Computed values

one additional N atom incorporated in an amorphous W4N matrix, mean over cells, without zero-point energy / PBEsol on rescaled r²SCAN geometries (remark: not checked against measurements; the glass itself settled at a saddle, which makes this unsure; exchange with the host's own atoms wasn't searched, and may be easier; for H in metallic glasses such barriers are mostly above the measured ones; a learned potential made the glass) / overall activation barrier per atom for permeation from N2 in the gas phase 0.52 eV
CH2CHCH on Al/Ir-terminated IrAl(110) with 3.9 preadsorbed Al atoms/nm², 1.02 nm² cell / rev-vdW-DF2 / shortest C–Al bond length between adsorbate and surface 1.94 angstrom / C–H bond length in the adsorbate 1.10 angstrom / r_max(C–C), adsorbate-internal bonds 1.48 angstrom
aluminum nitride (AlN), Pd atom occupying an Al lattice site, charge -2, spin 1/2, about Cs symmetry, nucleus: Pd with 4 N at 2.15 to 2.31 Å, part of the defect and with the most spin / r²SCAN on HSE06 geometries (remark: transition-metal guests' couplings missed their lab check; the orbital term is left out, and may be large) / A_iso(¹⁰⁵Pd) 89.1 MHz / b(¹⁰⁵Pd) [A∥ = a + 2b] -36.3 MHz
amorphous In-Zn oxide (In:Zn = 1:3), O atom (bonded to 2 In and 2 Zn; 3.66 Å from the defect) at an O vacancy holding one H (charge +1; as H on metal; the missing O was bonded to 1 In and 3 Zn; nearest metals Zn at 1.7 Å, Zn at 2.2 Å, In at 2.2 Å, Zn at 2.5 Å and Zn at 3.2 Å) / HSE06 on r²SCAN geometries (remark: such values missed their lab check; a learned potential made the glass) / ¹⁷O C_Q -2.02 MHz
4H-silicon carbide (P6_3mc), Ti atom occupying a Si lattice site neighboring O at an interstitial site, 4H polytype, charge +1, spin 1/2, on the quasi-cubic site of Si, about Cs symmetry, nucleus: Si with 4 C at 1.84 to 1.88 Å, 1.84 Å from the atom with the most spin, mean of 2 alike / PBEsol on HSE06 geometries (remark: the isotropic part lacks core polarization) / ²⁹Si a_iso 14.6 MHz / anisotropic ²⁹Si hyperfine constant b (A∥ = a + 2b) 0.11 MHz
exit-channel complex of the gas-phase MoH(O)2F + SiH4 → MoH2(O)2 + SiH3F ligand exchange, singlet / ωB97X-D3(BJ) / Si-F internuclear distance for the bond formed in going from reactants to products 1.65 angstrom / Mayer bond order (MBO) of the Si–F bond created during the reaction 0.87
the gas-phase dissociative electron attachment e⁻ + GeMe3(dmp) → GeMe2(dmp)⁻ + CH3, dmp: 3-dimethylaminopropyl / r²SCAN-D4//ωB97X-D3(BJ) (remark: not checked against measurements) / 0 K thermochemical threshold energy 1.91 eV
free-standing ZnO(110) film, zinc blende (F-43m), 10 cation layers, indexed on a 4.5 × 4.5 × 4.5 Å cell, 2×2 cell, with 3 H2O taken up on each face per 58 Å² cell / r²SCAN+rVV10 (remark: not checked against measurements) / mean effective coordination number CN_eff for cation plane 1 from the top surface and its counterpart from the bottom surface 4.3 / mean effective coordination number CN_eff for cation plane 2 from the top surface and its counterpart from the bottom surface 4.0 / mean effective coordination number CN_eff for cation plane 3 from the top surface and its counterpart from the bottom surface 4.0 / mean effective coordination number CN_eff for cation plane 4 from the top surface and its counterpart from the bottom surface 4.0 / mean effective coordination number CN_eff for cation plane 5 from the top surface and its counterpart from the bottom surface 4.0